Simulation summary

r2SCAN run on triclinic Cs₂Li₂TiO₄ in P-1, triclinic, neutral vacant O site (site 3 of 4), 36-atom cell, chemical potentials of the pure elements finished: ΔEf = 6.42 eV
MACE-MPA-0 (machine-learned potential) run on monoclinic Hf₄Zr₄CN₇ in Cm, monoclinic, neutral vacant Zr site (site 3 of 4), 48-atom cell, chemical potentials of the pure elements finished: ΔEf = 2.58 eV
LDA run on rhombohedral Y₂SbTe in R-3m, rhombohedral, neutral Te antisite on the Sb site, 28-atom cell, chemical potentials of the pure elements (remark: doubtful: it includes the strain energy of another functional's geometry) finished: ΔEf = -0.30 eV
r2SCAN run on Pd12Au3Sb in P4/mmm, neutral H interstitial, 32-atom cell, from the pure elements finished: ΔEf = -0.15 eV
r2SCAN run on orthorhombic CaPd₃Bi in Imma, orthorhombic, neutral Bi antisite on the Ca site, 30-atom cell, chemical potentials of the pure elements finished: ΔEf = 1.69 eV
r2SCAN run on triclinic Cd₇SnS₂Se₆ in P1, triclinic, neutral Se antisite on the S site (next to 6 Cd), 32-atom cell, chemical potentials of the pure elements finished: ΔEf = 0.13 eV
PBEsol run on monoclinic IrCo₃Ni₄ in C2/m, monoclinic, neutral vacant Ni site (next to 5 Co, 1 Ir and 6 Ni), 32-atom cell, chemical potentials of the pure elements finished: ΔEf = 1.81 eV
MACE-MPA-0 (machine-learned potential) run on cubic Y₄Bi₃ in I-43d, cubic, neutral native Y interstitial, 28-atom supercell, Y-rich conditions finished: ΔEf = 3.00 eV
r2SCAN run on monoclinic HfZr₆N₇ in C2/m, monoclinic, neutral vacant N site (site 2 of 4), 28-atom cell, chemical potentials of the pure elements finished: ΔEf = 3.57 eV
HSE06 run on tetragonal ZrPd₃ in I4/mmm, tetragonal, neutral vacant Pd site (site 2 of 2), 32-atom supercell, Zr-rich conditions (remark: doubtful: it includes the strain energy of another functional's geometry) finished: ΔEf = 1.17 eV
r2SCAN+D3(BJ) run on trigonal In₂Ga₂Se₃Te in P3m1, trigonal, neutral vacant Te site (site 1 of 2), 48-atom cell, chemical potentials of the pure elements finished: ΔEf = 2.61 eV
r2SCAN+rVV10 run on monoclinic Sc₄InAl₂N₇ in Cm, monoclinic, neutral vacant N site (site 5 of 7), 42-atom cell, chemical potentials of the pure elements finished: ΔEf = 3.91 eV
PET-OMAD-S (machine-learned potential) run on tetragonal Nb₂MoRu₉ in P4/mmm, tetragonal, neutral Ru antisite on the Nb site, 48-atom cell, chemical potentials of the pure elements finished: ΔEf = 1.15 eV
PET-MAD-S 1.6 (machine-learned potential) run on monoclinic Ga₂Al₂AsSb₃ in Cm, monoclinic, neutral As antisite on the Sb site (site 5 of 6), 48-atom cell, chemical potentials of the pure elements finished: ΔEf = -0.38 eV
HSE06+D3(BJ) run on monoclinic RuCl₂Br in Cc, monoclinic, neutral vacant Ru site, 32-atom cell, chemical potentials of the pure elements (remark: doubtful: it includes the strain energy of another functional's geometry) finished: ΔEf = 3.69 eV
r2SCAN run on MoCoGa in I4mm, neutral Ga vacancy, 27-atom cell, from the pure elements (remark: doubtful) finished: ΔEf = 2.29 eV